Simulation summary

Crystal; Space group; System; Method; Electron affinity χ [eV]
In2Al3P3As2; No. 8; (010)-oriented surface, 8.1 Å film; HSE06; 3.92
CdHgS2; Pna21; (100) surface, 7.2 Å film; r2SCAN; 4.52
SrRuNiO6; No. 149; (11-20)-oriented surface, 5.0 Å film; HSE06; 5.46
CdGa2GeO6; No. 15; (001)-oriented surface, 10.5 Å film; LDA; 5.78
Ca2MgO3; No. 71; (001)-oriented surface, 19.5 Å film; HSEsol; 0.92
barium zinc oxide; No. 33; (010)-oriented surface, 11.0 Å film; r2SCAN+D3(BJ); 1.20
Ag2ClBr; Fmm2; (100) surface, 5.6 Å film; AM05; 3.76
Ag2AuGaF6; No. 12; (010)-oriented surface, 12.8 Å film; HISS; 4.02